With PBE0-D3(BJ)//ωB97X-D3(BJ), we obtain for the gas-phase dissociative ionization e⁻ + BFBr → BBr⁺ + F + 2 e⁻ (remark: not checked against measurements) a thermochemical threshold energy at 0 K of 15.12 eV.
With B2GP-PLYP-D3(BJ)//ωB97X-D3(BJ), we obtain for the gas-phase dissociative electron attachment e⁻ + CF2=CFCH=CH2 → CH2CHCFCF⁻ + F (parent molecule: 1,1,2-trifluoro-1,3-butadiene) (remark: not checked against measurements) a thermochemical threshold energy at 0 K of 3.15 eV.
With DFT-r2SCAN, we obtain for an In atom (bonded to 5 O; 3.79 Å from the defect) at an O vacancy (charge +2; the missing O was bonded to 2 In, 1 Ga and 1 Zn; nearest metals In at 2.3 Å, In at 2.3 Å, Zn at 2.5 Å, Ga at 2.9 Å and Ga at 3.2 Å) in a-InGaZnO4 (remark: such values missed their lab check, which had only other elements; a learned potential made the glass) a quadrupole coupling C_Q of ¹¹⁵In of 271 MHz and a field-gradient asymmetry η of 0.30.
Calculations on a freestanding 1.52-nm-diameter nanowire oriented along the [110] direction of Au (#225) (longitudinal transport at 300 K, 30 atoms per period) with PBEsol on rescaled r2SCAN geometries (remark: not checked against measurements) yield a ballistic conductance of 20.3 G₀, a ballistic conductance per cross-sectional area of 0.889 ×10¹⁵ S/m², a ratio to the bulk's ballistic conductance per area of 0.968 and a ratio to the bulk's conductivity (at the same constant relaxation time) of 0.852.
Calculations on stepped Rh(211) with one top-plane Rh atom replaced by P with BEEF-vdW on rescaled rev-vdW-DF2 geometries (remark: the same calculation in rev-vdW-DF2 missed its lab check on pure metals) yield a substitution energy (P taken from gaseous PH3 minus 3/2 H2, Rh returned to solid Rh) of -2.33 eV and a segregation energy (from the like site 4.5 Å deep, negative if this site is favored) of -2.09 eV.
Calculations on an F atom (in F5Mo; bonded to Mo, and to Ru of the surface; F-Mo 2.11 Å, F-surface Ru 2.16 Å; one of 2 alike) of the adsorbed product of the step MoF6 → MoF5* + F* on bare Ru(0001) (coverage 0.99 per nm²) with r2SCAN+rVV10 (remark: the product may have lower forms) yield a height above the adsorbate-free surface's top heavy atom of 2.1 Å.
With r2SCAN+rVV10, we obtain for the band of the bend of SiH bonded to three Si (4 modes per cell) at the reacting site after the step Si-H* + Hf(NEtMe)4 → Si-Hf(NEtMe)3* + HNEtMe on Si(100)-(2×1), with one H on each dimer atom (1.2 nm² cell) (remark: the product may have lower forms) a harmonic wavenumber (intensity-weighted mean) of 621 cm-1 and a harmonic wavenumber with D in place of H of 459 cm-1.
With DFT-r2SCAN, we obtain for substitutional iron on the aluminum site in wurtzite AlN (#186) (charge-neutral, N↑ − N↓ = 5) a displacement of Fe from the lattice site of 0.00 Å.
Calculations on the etch reaction NiCl2(s) + DME(g) → NiCl2(DME)(g) (DME = 1,2-dimethoxyethane) of bulk NiCl2 (R-3m) with rev-vdW-DF2//r2SCAN+rVV10 (remark: only r2SCAN+rVV10 has a lab check's verdict) yield an overall reaction energy per atom removed of 1.14 eV.
Calculations on the reaction N-H* + Si2Cl6 → N-SiCl3* + SiHCl3 (first ligand exchange; SiCl3 = trichlorosilyl) on β-Si3N4(0001) with 6.0 NH2 and 6.0 NH per nm² (1.50 nm² cell) with transition-state theory on rev-vdW-DF2//r2SCAN+rVV10 (remark: r2SCAN+rVV10 missed its lab check on barriers; a higher saddle may lie on the way; other bonds change too) yield a log10 of the rate constant of crossing the barrier in s⁻¹ (from the adsorbed state, 100 °C) of -1.2, a log10 of the rate constant of crossing the barrier in s⁻¹ (from the adsorbed state, 200 °C) of 1.9, a log10 of the rate constant of crossing the barrier in s⁻¹ (from the adsorbed state, 300 °C) of 4.0 and a log10 of the rate constant of crossing the barrier in s⁻¹ (from the adsorbed state, 400 °C) of 5.4.
With a collision-limit estimate on CCSD(T)//PBE0-D3(BJ), we obtain for the gas-phase reaction SeH(OtBu) → SeH + OtBu (remark: not checked against measurements) a log10 of an upper bound on the high-pressure rate constant in s⁻¹ (200 °C) of -6.7, a log10 of an upper bound on the high-pressure rate constant in s⁻¹ (300 °C) of -2.5 and a log10 of an upper bound on the high-pressure rate constant in s⁻¹ (400 °C) of 0.5.
With DFT-HSE06, we obtain for vanadium on Mo's site in free-standing monolayer MoS2 (2H) under 2% biaxial compression (remark: such values missed their lab check) a transition level above valence band (+1/0) of -0.17 eV, a transition level below conduction band (+1/0) of 2.67 eV, a transition level relative to the vacuum level (+1/0) of -6.46 eV, a transition level above valence band (0/-1) of 0.70 eV, a transition level below conduction band (0/-1) of 1.80 eV and a transition level relative to the vacuum level (0/-1) of -5.58 eV.
Calculations on Ta((CH3)3CN)(N(CH3)2)2 adsorbed on N-terminated ε-TaN(10-11) with rev-vdW-DF2 yield a shortest bond from adsorbate Ta to surface N of 2.16 Å, a shortest bond from adsorbate Ta to surface Ta of 2.78 Å, a shortest bond from adsorbate N to surface Ta of 2.07 Å, a longest C-C bond length within the adsorbate of 1.54 Å, a longest Ta-N bond length within the adsorbate of 2.19 Å and a longest C-N bond length within the adsorbate of 1.50 Å.
Calculations on the gas-phase dissociation Et2S2⁻ → CH3CHSSCH2CH3⁻ + H (parent molecule: diethyl disulfide) with ωB97M-V//ωB97X-D3(BJ) (remark: not checked against measurements) yield a dissociation energy at 0 K of 2.66 eV.
With transition-state theory on optB88-vdW//r2SCAN+rVV10, we obtain for the reaction hexyne → C6H9* + H* (by C-H scission; hexyne = 3-hexyne) on clean (110) facet of W (A = 1.13 nm², P = 10 Pa) (remark: r2SCAN+rVV10 missed its lab check on sticking probabilities; assumes that the H is carried off) a log10 of the net rate per site in s⁻¹, ignoring competing reactions (150 °C) of 4.5, a log10 of the net rate per site in s⁻¹, ignoring competing reactions (250 °C) of 4.4, a log10 of the net rate per site in s⁻¹, ignoring competing reactions (350 °C) of 4.4 and a log10 of the net rate per site in s⁻¹, ignoring competing reactions (450 °C) of 4.3.
Calculations on an H atom (neighbours Ga at 1.68 Å (which has 4 O), In at 1.92 Å (5 O); nearest O at 2.63 and 2.65 Å) at an O vacancy holding one H (charge +1; as H on metal; the missing O was bonded to 1 In and 3 Ga; nearest metals Ga at 1.8 Å, In at 2.0 Å, Ga at 2.5 Å, Ga at 2.7 Å and Ga at 3.0 Å) in amorphous In-Ga oxide (In:Ga = 1:1) with DFT-r2SCAN (remark: such values missed their lab check, which had only other elements; a learned potential made the glass) yield a quadrupole coupling C_Q of ²H of 0.080 MHz and a field-gradient asymmetry η of 0.03.
With r2SCAN+rVV10, we obtain for single Pd atom on suspended monolayer h-BN with a six-atom nanopore (one ring missing) (remark: not checked against measurements; the atom falls into the opening, which then holds it; leaving the opening costs more) a barrier to pass through the sheet from where it lands of 0.00 eV.
Calculations on I⁻ formation from gaseous AlFI by electron-induced ion-pair dissociation, leaving AlF⁺ with r2SCAN-D4//ωB97X-D3(BJ) (remark: not checked against measurements) yield a thermochemical threshold energy at 0 K of 8.21 eV.
Calculations on atomic O adsorbed on hydroxylated wurtzite ZnO(10-10), with 3.0 terminal OH, 3.0 bridging OH and 3.0 H2O per nm² (coverage of 0.75 nm⁻²) with ωB97M-V//r2SCAN+rVV10 (remark: not checked against measurements; at best metastable, as a reacted form is lower in r2SCAN+rVV10; a bond of the surface opens) yield an adsorption energy (negative if bound) of -1.64 eV and an adsorption energy (against half a free O2 molecule) of 1.03 eV.
Calculations on the formation of cyclo[CCH2CCHCHCHCHCH]* and H* from cyclo[CCH2CHCHCHCHCHCH]* on the Si termination of PtSi(011) (lattice constants b < a < c) with harmonic transition-state theory on r2SCAN+rVV10//rev-vdW-DF2 (remark: the same calculation in rev-vdW-DF2 missed its lab check on barriers) yield a log10 of the forward rate constant in s⁻¹ (200 °C) of -3.1, a log10 of the forward rate constant in s⁻¹ (300 °C) of -0.3, a log10 of the forward rate constant in s⁻¹ (400 °C) of 1.7 and a log10 of the backward rate constant in s⁻¹ (300 °C, per site at unit coverages) of 1.1.
Calculations on gaseous SnEt2 (name: diethyltin) with ωB97X-D3(BJ) yield a zero-point energy of 3.494 eV.
With DFT-PBEsol, we obtain for Ta (Im-3m) (r2SCAN structure) a product ρλ of resistivity and mean free path (constant mean free path) of 4.21 ×10⁻¹⁶ Ω m².
With DFT-HSE06, we obtain for the hydrogen interstitial in alpha-Al2O3 (#167) (global-minimum configuration found for each charge state) (remark: not checked against measurements) a change in formation energy at a hydrostatic volume change of -1.5% (charge +1, Fermi level at the valence band top) of 76 meV, a change in formation energy at a hydrostatic volume change of +1.5% (charge +1, Fermi level at the valence band top) of -75 meV, a change in formation energy at -2% biaxial strain in the (001) plane (charge +1, Fermi level at the valence band top) of 174 meV, a change in formation energy at +2% biaxial strain in the (001) plane (charge +1, Fermi level at the valence band top) of 31 meV, a change in formation energy at -1% strain under uniaxial stress along [100] in the most favourable orientation (charge +1, Fermi level at the valence band top) of 10 meV and a change in formation energy at +1% strain under uniaxial stress along [100] in the most favourable orientation (charge +1, Fermi level at the valence band top) of -25 meV.
With rev-vdW-DF2 on r2SCAN+rVV10 geometries, we obtain for the reaction Si-C + NH3 → Si-NH2 + H-C of one molecule with one Si-C bond in hydrogenated amorphous SiCN with 39 atomic percent hydrogen (simulated as Si36N22C28H54) (one representative site, d(Si–C) = 1.9 Å, attacked Si bound to 1 N + 3 C, leaving C to 1 H + 3 Si, ∠Si–C–X = 104°, 110°, 121°) (remark: not checked against measurements; the glass is a bond-switching model) an energy of the molecule beside the bond before it reacts (relative to the free gas and the empty glass) of 0.15 eV.
Calculations on an anatase TiO2 supercell of 8 formula units with 1 Er substituting for Ti and 1 F for O (lowest arrangement found, stress-free, space group Cmm2, the ideal anatase cell's axes a ≤ b) with r2SCAN+rVV10 (remark: not checked against measurements; functionals disagree on whether it's polar; includes local shifts around the defects) yield a mean polar displacement of Ti along a of 0.000 Å, a mean polar displacement of Ti along b of 0.000 Å and a mean polar displacement of Ti along c of 0.051 Å.
Calculations on an O vacancy (charge +1; the missing O was bonded to 2 In and 1 Zn; nearest metals In at 2.0 Å, Zn at 2.1 Å, In at 2.2 Å, In at 3.1 Å and In at 3.3 Å) in non-crystalline In-Zn oxide of metal composition In:Zn = 1:1 with HSE06 on r2SCAN geometries (remark: not checked against measurements; a learned potential made the glass; it may ionize in a larger cell; this form is never the stable one in HSE06) yield a standard deviation of the whole ESR pattern from In, Ga and H hyperfine splittings of 359.1 mT, a standard deviation of the whole ESR pattern from In, Ga and H hyperfine splittings (without the nucleus that adds most) of 23.9 mT and a participation ratio of the spin (as a share of a cell of about 160 atoms) of 0.038.
With rev-vdW-DF2, we obtain for the reaction Ir(MeCp)(chd)* → Ir(cyclo[C(CH2)CHCHCHCH])(chd)* + H* on Ir(111) precovered with 1.2 (MeCp) per nm² (1.61 nm² cell, chd: 1,3-cyclohexadiene) a C-H distance in the transition state (breaking bond) of 1.45 Å, a magnitude of the transition state's imaginary frequency (rigid slab) of 842 cm-1, a net Bader charge on the adsorbate in the transition state of 0.14 e and a zero-point correction to the forward barrier of -0.14 eV.
With transition-state theory on rev-vdW-DF2//r2SCAN+rVV10, we obtain for the reaction O-H* + SiMe3(NMe2) → O-SiMe3* + HNMe2 (SiMe3(NMe2) = (dimethylamino)trimethylsilane) on Si0.5Ge0.5(100), with OH on each dimer's Si and H on its Ge, on alternate sides of the row (A = 1.22 nm², P = 10 Pa) (remark: this method missed its lab check on sticking probabilities; one random arrangement of the alloy) a log10 of the net rate per site in s⁻¹, ignoring competing reactions (150 °C) of 0.3, a log10 of the net rate per site in s⁻¹, ignoring competing reactions (250 °C) of -0.2, a log10 of the net rate per site in s⁻¹, ignoring competing reactions (350 °C) of -0.5 and a log10 of the net rate per site in s⁻¹, ignoring competing reactions (450 °C) of -0.7.
With DFT-r2SCAN, we obtain for Mg on Hf's site next to N on O's site in HfZrO4 (Pc) (polar orthorhombic phase, Hf and Zr in alternate (001) planes, charge -1, on the O site with 2 Hf at 2.04 to 2.14 Å and 1 Zr at 2.17 Å) (remark: such values missed their lab check) an initial-state O 1s binding-energy shift from the perfect crystal (one atom 3.1 Å from the defect's centre, the higher in value of 2 sorts there) of -0.28 eV, an initial-state O 1s binding-energy shift from the perfect crystal (one atom 3.4 Å from the defect's centre) of -0.25 eV, an initial-state O 1s binding-energy shift from the perfect crystal (one atom 3.7 Å from the defect's centre) of 0.07 eV and an initial-state O 1s binding-energy shift from the perfect crystal (one atom 4.0 Å from the defect's centre) of -0.29 eV.
With r2SCAN+rVV10, we obtain for R-stacked bilayer MoSe2 sliding from the AbA BcB to the AbA CaC configuration (out-of-plane pressure of 4 GPa, stacking labeled bottom to top, anions in uppercase) (remark: not checked against measurements) an energy of a shear domain wall (Frenkel-Kontorova model) of 1.381 eV/nm, an energy of a tensile domain wall (Frenkel-Kontorova model) of 2.228 eV/nm and a width of a tensile domain wall (Frenkel-Kontorova model) of 4.08 nm.
With HSE06 ΔSCF on r2SCAN+rVV10 geometries, we obtain for an S atom (bonded to H and C, and to Hf of the surface) of intact adsorbed PhSH on OH-terminated amorphous HfO2 (6.7 OH nm⁻²) (surface coverage 0.84 nm⁻²) (remark: not checked against measurements; one small patch, and a learned potential made the glass) a core-level S 2p3/2 binding-energy shift (relative to S bonded to H and C in gaseous PhSH) of -0.63 eV.
Calculations on a pair made of the hydrogen interstitial and substitutional nitrogen on the tellurium site in sphalerite TeZn (C3v-symmetric defect, net charge 0) with HSE06 at r2SCAN's lattice yield a bond length H-N (at the defect, 64-site cell, one k-point) of 1.022 Å.